Computed values

trimethylsilylated α-cristobalite SiO2(101) (2.4 OSiMe3/nm², 2.4 OH/nm²), recoil ejection of OH from the surface, single trajectory, recoil energy 7.402 eV, whole OH group kicked along the outward surface normal, 1 O–Si bond to the surface, group's O atom 4.38 Å below the topmost atom, 1.63 nm² cell, 0 K by r2SCAN molecular dynamics -> rise of the OH (at 6.15 fs) 0.53 Å, rise of the OH (at 13.6 fs) 1.05 Å, rise of the OH (at 22.52 fs) 1.53 Å, rise of the OH (at 34.52 fs) 2.02 Å, rise of the OH (at 49.52 fs) 2.53 Å, rise of the OH (at 67.52 fs) 3.03 Å